Computed values

Crystal & Space group & Functional & Remark & Excess enthalpy over a mechanical mixture of I$\bar{4}$2m Cu$_2$HgSiSe$_4$ and I$\bar{4}$2m Au$_2$HgSiSe$_4$ [meV/atom] \\
\hline
CuAuHgSiSe$_4$ & I$\bar{4}$ & HSE06 & doubtful: the cell and its end members may not have kept one structure & -1.232 \\